Calculated properties

1. SrCaTi2O6 (space group I-42m): DFT-PBE (remark: doubtful: the cell and its end members may not have kept one structure) mixing enthalpy with respect to I4/mcm SrTiO3 and I4/mcm CaTiO3 7.117 meV atom⁻¹